crystal; case; method; remark; d(Ta–O) between the attacked and leaving atoms [Å]; Ta(attacked)–N(molecule) distance [Å]; distance between the attacking molecule's nitrogen and the transferring hydrogen [Å]; d(O_leaving–H_transferred) [Å]
glassy Ta2O5; reaction Ta-O + NH3 → Ta-NH2 + H-O of one molecule with one Ta-O bond, TS for attack on Ta at one typical site: 2.07 Å bond, Ta with 6 O neighbors, leaving O with 3 Ta neighbors, angles to the bond 106° and 106°; r2SCAN+rVV10; "a learned potential made the glass; other bonds change too; the attacked bond doesn't fully break; a higher saddle may lie on the way"; 2.20; 2.35; 1.50; 1.06